Simulation summary

cubic Ru<sub>2</sub>HfSi (space group Fm-3m, #225), holes / HSE06+SOC / thermoelectric power (TEP) at 900 K with doping of 1e+18 per cubic centimetre: 356 uV/K / thermoelectric power (TEP) at 900 K with doping of 1e+19 per cubic centimetre: 314 uV/K / thermoelectric power (TEP) at 900 K with doping of 1e+20 per cubic centimetre: 147 uV/K